We ran r2SCAN+rVV10 on an antipolar o-ZrO2 (210) film (Pbca, freestanding, 12 cation layers thick) (clean slab, indexed to a 10.1 × 5.3 × 5.1 Å bulk cell) (remark: this method missed its lab check) and found that its change from the bulk in the spacing between cation layers 1 and 2 (counted from the surface, mean of both faces) is -17.5 %, its change from the bulk in the spacing between cation layers 2 and 3 (counted from the surface, mean of both faces) is 8.2 %, its change from the bulk in the spacing between cation layers 3 and 4 (counted from the surface, mean of both faces) is -4.6 %, its change from the bulk in the spacing between cation layers 4 and 5 (counted from the surface, mean of both faces) is 1.6 %, its change from the bulk in the spacing between cation layers 5 and 6 (counted from the surface, mean of both faces) is -1.0 % and its change from the bulk in the spacing between cation layers 6 and 7 (counted from the surface, mean of both faces) is 0.6 %.
We ran DD-r2SCAN on a complex of a silicon dopant on a hafnium site and a silicon dopant on a hafnium site (Si_{Hf}–Si_{Hf}) in monoclinic HfO2 [P21/c] (overall spin moment 1 μB when the defect charge is -1, 0 μB when it is -2) (remark: one charge is never the lowest (negative U); such values missed their lab check) and found that its vertical photoionization energy (electron release from charge -2) is 2.54 eV.